r2SCAN+rVV10 gives the band of the O-H stretch of hydrogen-bonded OH bonded to Si (the higher in wavenumber of 2 such; one mode per cell) at the reacting site before the step O-H* + SiMe3(OMe) → O-SiMe2(OMe)* + CH4 on SiO2 (amorphous, surface OH: 4.1 nm⁻²) (1.5 nm² cell) (remark: one small patch, and a learned potential made the glass) a mean bond length ⟨r⟩ of the stretching bonds of 0.972 Å, a Cartesian harmonic force constant k coupling the two atoms along their bond of 44.3 eV/Å² and a H···O hydrogen bond distance of 1.89 Å.